compound	space group	theory	remark	result
Na2HgBr3Cl	Cm	r2SCAN	doubtful: two programs disagree under PBEsol	unit-cell edge length a 14.14 angstrom; c-axis lattice parameter 8.303 angstrom; ∠(a, c) of the conventional cell 121.2 deg
HfMo2SiC4	P3m1	HSE06	-	formation energy per atom 0.1 eV per atom
CsScSeTe	R3m	PBEsol	-	Debye temperature from elastic constants 210.1 K
SrLa2ZrO6	R-3	r2SCAN+rVV10	-	cell volume per atom 16 Å^3/atom
V7W	I4/mmm	HISS	-	D(E) averaged from about 0.2 eV below to about 0.2 eV above EF 0.805 states/eV per atom
K3TaSeTe3	R3m	AM05	-	directionally averaged hole effective mass (harmonic mean) 0.719 m0
ordered Mg0.75Zn0.25Se	P4/mmm	SevenNet-l3i5 (machine-learned potential)	without LO-TO splitting	maximum zone-center phonon frequency (no LO-TO splitting) 211 cm-1
Au2InGaTe4	I-42m	r2SCAN	-	cell volume per atom 32 Å^3/atom